Simulation summary

Task: estimate the r²SCAN with semicore states result for an O atom (bonded to 1 In, 1 Ga and 2 Zn at 1.88 to 2.20 Å) in amorphous In-Ga-Zn oxide (In:Ga:Zn = 2:1:3) (defect-free, quenched sample 4) (remark: such values missed their lab check; a learned potential made the glass).
Answer: C_Q(¹⁷O) -3.09 MHz

Q: What does r²SCAN+rVV10 give for the K_{Al} defect in AlSb?
A: The unpaired-electron count n_unp at a net charge of 0 is 0.0, the unpaired-electron count n_unp at a net charge of -1 is 1 and the unpaired-electron count n_unp at a net charge of -2 is 0.0.

Task: estimate the r²SCAN+rVV10 result for Pca2₁ Hf0.5Zr0.5O2 with Al on 9.38% and V on 9.38% of the cation sites (stress-free, one Hf13Zr13Al3V3O64 SQS, monodomain, 1 = long axis, 3 = polarization direction with fluorite as the nonpolar reference) (remark: functionals disagree widely).
Answer: clamped-ion term e33^(0) 0.49 C/m² and piezoelectric tensor component e33, internal-displacement contribution -2.17 C/m²

Task: estimate the ωB97X-D3(BJ) result for the reactant complex of the gas-phase abstraction Al(C2H5)3 + O → Al(CH3CH)(C2H5)2 + OH (triplet).
Answer: C–H separation for the bond that undergoes scission in the reaction 1.10 Å, Mayer bond index of the C-H bond that the reaction cleaves 0.93, O-H internuclear distance for the bond formed in going from reactants to products 3.02 Å and Mayer bond order of the O–H bond formed in the reaction 0.00

Q: What does ωB97M-V//r²SCAN+rVV10 give for CF2 adsorbed on InP(100)-(2×2), ending in P dimers with one H each (intact molecule, surface coverage 0.72 nm^-2) (remark: not checked against measurements; at best metastable, as a reacted form is lower in r2SCAN+rVV10; a bond of the surface opens)?
A: The adsorbate binding energy E_b (more negative = stronger binding) is -1.36 eV.

Q: What does r²SCAN+rVV10 give for the removal of one surface atom as H2O(g) on OH-covered amorphous HfO2 (6.7 nm⁻²) at a HF coverage of 0.8 nm⁻² (lateral cell area of 1.20 nm²) (remark: not checked against measurements; a rebuilt layer, which a real surface needn't reach; an upper bound; one patch of a glass that a learned potential made)?
A: The removal energy at the easiest site found, with any ligands taken from the surface is 1.53 eV.

Q: What does r²SCAN give for S on N's site with added H near the interface of SiO2 on the polar faces of GaN (3.9 Å into the GaN from interface 1, the Ga face, (0001), of GaN against SiO2) (remark: one site in one model; this method missed its lab check)?
A: The d(N-H), q = +2 is 1.014 Å, the harmonic N-H stretch frequency at charge +2 is 3481 1/cm, the anharmonic N-H stretch wavenumber, charge state +2 is 3320 1/cm, the harmonic N–deuterium stretch wavenumber, q = +2 is 2544 1/cm and the anharmonic N-D stretching frequency, charge state +2 is 2457 1/cm.

Q: What does harmonic transition-state theory on optB88-vdW//rev-vdW-DF2 give for the reaction Ni(tmeda)Cl2* → NiCl2* + tmeda* on Ni/Si-terminated NiSi(111) precovered with 2.6 H per nm² (1.54 nm² cell, tmeda: tetramethylethylenediamine) (remark: the same calculation in rev-vdW-DF2 missed its lab check on clean surfaces' barriers; the path may rise further; any barrier to entering the layer is left out; only an estimate, as no saddle converged; may be too fast, as any rise to the separated fragments isn't counted)?
A: The base-10 logarithm of the reaction probability per incident gas molecule at 300 °C, if not blocked by the layer is 0.0.

Task: estimate the rev-vdW-DF2 result for SiH3 adsorbed on the F-precovered (16.9 nm⁻²), Si-terminated (112) surface of tetragonal WSi2 (simulation cell of 1.24 nm² in the surface plane) (remark: the surface itself rearranges; the layer rearranges into a higher form than its reference, and a lower one may exist; the layer has a lower arrangement that the search missed; may include a further rebuilding of the surface).
Answer: net atoms-in-molecules (AIM) charge of the adsorbate 0.50 e, work function shift upon adsorption -0.59 eV and top harmonic vibrational frequency of the adsorbed species 2210 1/cm

Q: What does BEEF-vdW on rev-vdW-DF2 geometries give for an ordered monolayer of the thiol C10H5F17S (R-SH → RS* + ½ H2, R = 1H,1H,2H,2H-perfluorodecyl) on unfunctionalized NiAl(110) (2.47 molecules/nm², 2 per cell) (remark: not checked against measurements)?
A: The energy change per molecule on reaction of the gas with the uncoated surface (negative if energy is released) is -1.64 eV and the work function of the surface without the monolayer is 4.89 eV.

Q: What does ωB97M-V//ωB97X-D3(BJ) give for gaseous V(NtBu)F2 (name: (tert-butylimido)difluorovanadium) (remark: not checked against measurements)?
A: The AIE is 8.78 eV.

Task: estimate the r²SCAN ΔSCF result for a Ga atom (with a share of the trapped electrons; neighbours O at 1.85, 1.89 and 1.91 Å; nearest metal Ga at 2.60 Å; 1.71 Å from the defect) at an O vacancy (charge 0; the missing O was bonded to 3 Ga; nearest metals Ga at 1.4 Å, Ga at 1.7 Å, Ga at 2.4 Å, Ga at 3.5 Å and In at 3.6 Å) in amorphous In-Ga-Zn-O (In:Ga:Zn = 1:4:1) (remark: not checked against measurements; a learned potential made the glass).
Answer: gallium 2p core-level binding energy minus its mean value in the film without defects -0.55 eV

Task: estimate the r²SCAN result for C_{B}–Si_{B} in hexagonal BN (q=+1, site symmetry C1, expt. lattice).
Answer: ⟨d(C–N)⟩ over 3 N neighbors of the defect C 1.363 Å and total spin magnetic moment 1 Bohr magnetons

Q: What does rev-vdW-DF2 give for CH3CHOH* on Mo(110) with C5H5 preadsorbed at 2.3 nm⁻² (simulation cell of 1.75 nm² in the surface plane)?
A: The d(O–H) in the adsorbate is 0.98 Å.

Task: estimate the DD-RSH-CAM result for the Be_{Si} defect in hafnon (HfSiO4) (remark: this charge state isn't settled).
Answer: d_NN(Be–O) at q = -1 1.60 Å, Be off-site displacement, q = -1 0.17 Å, d_NN(Be–O) at q = -2 1.64 Å and Be off-site displacement, q = -2 0.01 Å

Q: What does ωB97X-D3(BJ) give for a gas-phase intermediate on the protolysis route from Mo(NH2)3Cl2 + NH3 to Mo(NH2)4Cl + HCl (doublet, whose only reacting bonds are the old H-N and the new Mo-N, off the path)?
A: The H-Cl internuclear distance for the bond formed in going from reactants to products is 2.08 Å and the Mayer bond order of the H–Cl bond formed in the reaction is 0.22.

Task: estimate the RPBE//rev-vdW-DF2 result for AlH2(CH3)* → AlH(CH3)* + H*, Al/Cu-terminated θ-CuAl2(101).
Answer: energy barrier for the surface reaction from the adsorbed initial state 0.21 eV and transition-state energy relative to the gas-phase reactant -0.93 eV

Task: estimate the PBE0-D3(BJ)//ωB97X-D3(BJ) result for the gas-phase protolysis MoO2Cl2 + CH3C(O)OH → MoO2(CH3C(O)O)Cl + HCl (remark: the same calculation in ωB97M-V missed its lab check on activation energies).
Answer: enthalpy of the singlet transition state relative to the separated reactants at 298 K 16.1 kJ/mol

Q: What does r²SCAN give for substitutionally Nb-doped MgZnO2 (Pmc21), Nb_Mg on 3.12% of the Mg sites, 6.6×10²⁰ cm⁻³ (ordered-alloy model without spin-orbit coupling, periodic arrangement of neutral dopant atoms, undoped bulk r2SCAN cell dimensions) (remark: the same calculation in HSE06 missed its lab check)?
A: The ΔE_BM (pristine host, rigid-band model, equal electron density) is 0.760 eV, the optical effective mass for the same electron doping modeled by a rigid Fermi-level shift in the undoped host is 0.439 m_e and the unscreened plasma energy E_p for an equal density of conduction electrons in the frozen band structure of the undoped crystal is 1.44 eV.

Task: estimate the LAK on r²SCAN geometries result for an In atom (bonded to 6 O at 2.10 to 2.36 Å) in amorphous InGaO_x (In/Ga = 3/1) (defect-free quenched configuration #7) (remark: such values missed their lab check, which had only other elements; a learned potential made the glass).
Answer: indium-115 quadrupolar coupling C_Q -242 MHz

Task: estimate the CCSD(T)//ωB97X-D3(BJ) result for the gas-phase dissociative electron attachment e⁻ + AsMe2(NHtBu) → AsMe(NHtBu)⁻ + CH3 (remark: not checked against measurements).
Answer: thermochemical reaction threshold ΔE(0 K) 1.87 eV

Task: estimate the r²SCAN result for an excess Rh atom in BPSG with B:P:Si = 3:2:14 (q = +1 e, Fermi level in mid-gap, arithmetic mean over the global-minimum sites of the cells) (remark: not checked against measurements; the glass is a bond-switching model).
Answer: solution energy referenced to bulk Rh 3.02 eV and solution energy relative to an isolated Rh atom -2.39 eV

Task: estimate the ωB97M-V/SMD//B3LYP-D4 result for the first transition state in the aqueous cleavage of the Si-Si bond of Si(SiH3)(OH)2-SiH3 (a cluster model of silicon) by HF2⁻ (no further explicit waters, etchant at 1 mol/L, associative path; at this point: Si-F forms).
Answer: Wiberg bond index of the Si–Si bond to the leaving group 0.89, IAO charge on the central Si atom 1.18 e, IAO charge on the leaving Si 0.29 e and Wiberg bond order of the Si–F bond being formed 0.25

Q: What does PBEsol give for AlN (space group F-43m, #216) ((111)[11-2] shear loading, all other σ_ij = 0) (remark: not checked against measurements)?
A: The engineering shear strain at peak shear stress is 35 %.

Q: What does LAK on r²SCAN geometries give for an O atom (bonded to 4 In; 3.37 Å from the defect) (the higher in coupling of 2 such) at an O vacancy (charge +2; the missing O was bonded to 2 In and 1 Zn; nearest metals In at 2.4 Å, Zn at 2.5 Å, In at 2.6 Å, In at 3.3 Å and In at 3.6 Å) in amorphous In-Ga-Zn-O (In:Ga:Zn = 10:1:1) (remark: such values missed their lab check; a learned potential made the glass; the structure isn't a minimum in HSE06; includes a lasting rearrangement of the glass)?
A: The C_Q(¹⁷O) is 1.84 MHz.

Task: estimate the r²SCAN result for N vacancy close to the Si(001)/Si3N4 interface (distance from interface 1 into the amorphous Si3N4: 3.7 Å) (remark: one site in one model; the same calculation in HSE06 missed its lab check).
Answer: trap energy E_T − E_V for the +1/0 transition, referenced to the Si valence band 0.16 eV and trap energy E_T − E_V for the 0/-1 transition, referenced to the Si valence band 0.51 eV

Task: estimate the HSE06-D3(BJ)//r²SCAN+rVV10 result for the reaction O-Ta(NtBu)(NMe2)2* + H2O → O-Ta(NtBu)(NMe2)(OH)* + HNMe2 (co-reactant's ligand exchange; following O-H* + Ta(NtBu)(NMe2)3 → O-Ta(NtBu)(NMe2)2* + HNMe2; the grafted Ta is bonded to one O of the surface) on (101) face of α-cristobalite (SiO2) bearing 4.9 single silanols (≡Si–OH) per square nanometre (periodic cell with a 1.63 nm² cross section) (remark: not checked against measurements).
Answer: adsorption energy E_ads of the reactant (negative = exothermic) -0.61 eV, reaction energy with reactants and products at infinite separation -0.20 eV, overall reaction energy at the most favourable site found (isolated reactants → isolated products) -0.35 eV, energy of reaction with all products still adsorbed, relative to the isolated reactants -0.70 eV and desorption energy of the gaseous byproduct 0.50 eV

Task: estimate the HSE06 result for the Ru_{i} defect in bixbyite La2O3 (chemical potentials referenced to the elemental phases) (remark: a lower state may be missing; an unsure finite-size correction; a hybrid suits this metal reservoir poorly; not checked against measurements).
Answer: defect formation energy at the valence band maximum (q = +5) -6.75 eV

Task: estimate the r²SCAN+rVV10 result for a single lead atom on the (110) face of tungsten (remark: this method missed its lab check on metal adatoms).
Answer: E_b of the adatom relative to the free atom (negative = bound) -4.303 eV

Q: What does HSE06 give for interstitial H near the interface of amorphous SiO2 on β-Ga2O3(-201) (1.6 Å into the amorphous SiO2 from interface 2, bonded to 1 O at charge +1, bonded to 1 Ga at charge -1) (remark: one site in one model; the H stays a proton, with its electrons on the stack's own atoms; this method missed its lab check)?
A: The isotropic hyperfine coupling constant A_iso of the 69Ga nucleus with the most spin density, charge state 0 is 2416.6 MHz.

Q: What does RPBE//rev-vdW-DF2 give for SiH3N(CH3)2 adsorbed on Co/Si-terminated CoSi(100) precovered with 3.4 N(CH3)2 per nm² (1.17 nm² cell) (remark: the same calculation in rev-vdW-DF2 missed its lab check on clean surfaces; the layer rearranges into a higher form than its reference, and a lower one may exist; it may split as it lands; an adsorbed state may be short-lived)?
A: The ΔE_ads relative to the clean surface (positive = weaker adsorption) is 1.55 eV.

Task: estimate the ωB97X-D3(BJ) result for Co(CH2CHCH2)(CO)2 + CH4 → CoH(CH2CHCH2)(CH3)(CO)2 (gas phase, oxidative addition) (remark: a species has a lower, rearranged form; the path may end in a higher isomer of the product).
Answer: 298 K reaction entropy at 1 bar -144.9 J/(mol K) and change in zero-point energy on reaction 4.0 kJ/mol